r²SCAN+rVV10 gives the reaction Si-O + HBr → Si-Br + H-O of one molecule with one Si-O bond in organosilicate glass (SiCOH) with CH3/Si = 2/3 (Si$_{27}$C$_{18}$O$_{45}$H$_{54}$ model) (one bond chosen as representative, 1.62 Å long, coordination 3 O + 1 C at the attacked Si and 2 Si at the leaving O, angle at that O 150°) (remark: this method missed its lab check on reaction energies; the glass is a bond-switching model) a change in Gibbs free energy on reaction at 1 bar per gaseous species and 25 °C of 1.18 eV, a change in Gibbs free energy on reaction at 1 bar per gaseous species and 400 °C of 1.74 eV and a change in Gibbs free energy on reaction at 1 bar per gaseous species and 900 °C of 2.45 eV.